{"formula": "trigonal TlTe2", "sg": "P-3m1, no. 164", "xc": "r2SCAN+rVV10", "net magnetic moment [μB/atom]": 0.00}
{"formula": "orthorhombic KBa2Si2Cl", "sg": "Cmmm, no. 65", "xc": "DFT-PBEsol", "formation energy [eV/atom]": -0.95}